HSE06 gives trigonal Mg2HgZn5Se8 (magnesium mercury zinc selenide) (No. 156) (+1.5% [11-20] uniaxial strain) a computed smallest direct gap of 1.478 eV, a strain energy per atom of 1.086 meV per atom and a uniaxial stress (tension positive) of 0.937 GPa.
PET-OMAD-S (machine-learned potential) gives monoclinic indium disilicate (No. 12) (-1.6% [010] uniaxial strain) a strain energy per atom of 1.188 meV per atom and a uniaxial stress (tension positive) of -1.986 GPa.
PET-OMat-S (machine-learned potential) gives tetragonal Sc3Co2Ga intermetallic (No. 123) (-1.2% [001] uniaxial strain) (remark: without LO-TO splitting) a top zone-centre optical mode of 292 cm^-1.
vdW-DF3-opt1 gives tetragonal AuRhIn2 intermetallic (No. 123) (constrained to the IrRhIn2 lattice) a mean density of states in a window of roughly ±0.2 eV centred on EF of 0.397 states/eV per atom and a ⟨vF⟩ of 7.531 10⁵ m/s.
LDA gives trigonal Tl7InS4 (thallium indium sulfide) (No. 156) (remark: doubtful: the gap is so narrow that the bands may be inverted) an electron effective mass of 0.23 m0.
PET-OMAD-S (machine-learned potential) gives tetragonal Sr2Ag intermetallic (No. 139) a mean atomic volume of 36 Å^3/atom.
PET-OMat-S (machine-learned potential) predicts that orthorhombic Hg5S4Se (No. 44) has a formation energy from the elements of -0.1 eV/atom.
HSE06 gives monoclinic Cu2Ga2Se3S (No. 5) (at a pressure of 2 GPa) a minimum optical phonon frequency ω_min at the Γ point (imaginary modes negative) of 64.01 cm^-1.
mBEEF gives rhombohedral Ta2PtAl3 intermetallic (No. 166) (constrained to the Ta2CoAl3 lattice) a mean density of states in a window of roughly ±0.2 eV centred on EF of 0.386 states/eV per atom.
LDA gives monoclinic BaZnCu2 intermetallic (No. 12) a mean atomic volume of 20 Å^3/atom.
PBEsol predicts that lithium niobite (LiNbO2) (+0.8% (11-20) biaxial strain) has a strain energy per atom of 1.083 meV per atom and an average in-plane normal stress (+ tensile, − compressive) of 2.808 GPa.
HSE06 gives orthorhombic ZrTa3Si2 (zirconium tantalum silicide) (No. 42) a computed energy band gap of 0.0 eV.